Compound, Space group, Method, Result
InPd2Dy2, P4/mbm, r²SCAN, theoretical density 9.99 g/cm^3; energy above the convex hull of competing phases -18 meV/atom; DOS(EF) 0.50 per eV per atom
Pt3MgO6, Cmmm, HSE, ε∞ 7.50; frequency of the lowest Γ-point optical mode 137 1/cm; maximum zone-center phonon frequency with LO-TO splitting 776 1/cm